Simulation summary

1. amorphous indium zinc oxide with an atomic In:Zn ratio of 2:1, O atom (bonded to 2 In and 1 Zn; 2.86 Å from the defect) at an O vacancy (charge 0; the missing O was bonded to 3 In and 1 Zn; nearest metals In at 1.6 Å, Zn at 1.8 Å, In at 2.0 Å, In at 2.9 Å and In at 3.7 Å): r²SCAN (remark: not checked against measurements; a learned potential made the glass; includes a lasting rearrangement of the glass; with the core hole its sign may differ) O 1s binding energy shift in the initial-state approximation, relative to the O mean in the pristine film 0.18 eV, defect-induced initial-state shift in the O 1s binding energy of the same atom 0.34 eV
2. Pca2₁ Hf0.25Zr0.75O2 with 12.5% Ga on cation sites, compensated by vacancies on 3.12% of O sites, stress-free, one quasi-random Zr21Hf7Ga4O62 cell: r²SCAN (remark: the polar phase is strongly distorted) mean static dielectric constant at fixed strain 27.8, clamped static relative permittivity along a (long axis) 20.6, strain-clamped static dielectric constant εbb 28.3, κ along the polar axis c (static, fixed strain) 34.4